We ran GGA-PBEsol on ordered CdS₀.₅Se₀.₅ (space group P3m1) (1 GPa) (remark: without LO-TO splitting) and found that its highest phonon wavenumber at q = 0 (without LO–TO splitting) is 270 1/cm.